DFT results

compound	symmetry	theory	net magnetization [μB/atom]
MgCu2GeTe4	I-42m	r2SCAN+rVV10	0.00
Zr4HfC4	P-1	DFT-r2SCAN	0.00